Calculated properties

- Al₂P (P3̄m1): DFT-r2SCAN density of states within about 0.2 eV of the Fermi energy 0.363 states/eV per atom
- Sn5Pb4Si (R3m): DFT-HSE06 formation energy from the elements 0.19 eV/atom
- AgGa₂AsTe₂ (I4̄m2), at the lattice parameters of AgIn₂AsTe₂: sX-LDA theoretical energy gap 0.00 eV
- Cs2CdCl2Br2 (I4/mmm): WC formation energy from the elements -1.77 eV/atom
- ScInS₂ (P6₃/mmc), (0001) biaxial strain, ε = -3%: DFT-PBEsol E_strained − E_unstrained 14.47 meV per atom, average in-plane stress (tensile positive) -3.721 GPa
- Al₅PAs₄ (I4̄m2): rev-vdW-DF2 theoretical energy gap 1.60 eV
- YPt₂NiB (P4/mmm): PET-OMat-S (machine-learned potential) lowest ω_opt(Γ) (< 0 if imaginary) -78.22 cm-1
- TaPt₂SeS₄Te (Cm): r²SCAN+D3(BJ) ρ_calc 8.004 g/cc, average distance from each atom to its closest neighbor 2.425 Å, b-axis lattice constant 3.532 Å, cell length c 8.349 Å, conventional unit cell angle β 105.0 deg, average distance d_avg from Se to the 3 nearest atoms 2.555 Å
- InGaAl₂N₄ (I4̄), (001) biaxial strain, ε = +1.5%: vdW-DF-cx theoretical energy gap 2.13 eV
- In4N2PSb (P3m1): PET-OMat-S (machine-learned potential) elastic stiffness coefficient c44 17.41 GPa, Poisson's ratio νH in the Hill approximation 0.355, polycrystalline longitudinal sound velocity 3.881 km s⁻¹, speed of sound (shear waves, polycrystal) 1.841 km s⁻¹, Debye temperature (elastic) 217.8 K
- Cs3Ga3Sb2AsH3 (R3): DFT-HSE06 formation energy from the elements -0.40 eV/atom
- BaTiNb₂O₈ (P3̄m1), uniaxial [112̄0] strain of +3%: DFT-PBEsol atomic volume 16.8 Å³/atom
- Mg₄Sc₄ZnCu (Cmmm): DFT-PBEsol (remark: doubtful: it relaxed to a cell whose proportions differ from the given one's by over 8%) bulk modulus B 55 GPa
- Pt₅Au (P4/mmm), (001) biaxial strain, ε = +1.2%: BEEF-vdW lowest ω_opt(Γ) (< 0 if imaginary) 43.68 cm-1
- Sr4BeCdP2As2 (Pm): SCAN (remark: doubtful: it includes the strain energy of another functional's geometry) formation energy from the elements -0.99 eV/atom
- NiCd₃O₄ (Pmmm): MS-PBEl (remark: doubtful: it includes the strain energy of another functional's geometry) formation energy from the elements -0.84 eV/atom
- ZrTaSi (Imma): PET-OMAD-S (machine-learned potential) lowest ω_opt(Γ) (< 0 if imaginary) 88.59 cm-1
- CsKCa2Sb2 (P4mm): DFT-PBEsol (remark: without LO-TO splitting) highest phonon wavenumber at q = 0 (without LO–TO splitting) 197 cm-1
- nitrogen dioxide (P1̄), external pressure of 2 GPa: HSE06+D3 distance from oxygen to the furthest atom in its first coordination sphere 1.188 Å
- ZnHg3S3Se (R3m): DFT (LDA) atomic volume 23.7 Å³/atom
- GaAl₆BN₈ (P4̄m2): DFT-r2SCAN (remark: doubtful) orientationally averaged effective hole mass (harmonic average) 0.655 m_e
- Ta₃Mo₂WB₆ (C2): HISS density of states within about 0.4 eV of the Fermi energy 0.267 states/eV per atom
- SnPtS₄ (P3̄m1), external pressure of 1 GPa: optB88-vdW theoretical energy gap 0.68 eV
- TaWMoN₃ (R3): r²SCAN+D3(BJ)-ATM theoretical energy gap 0.00 eV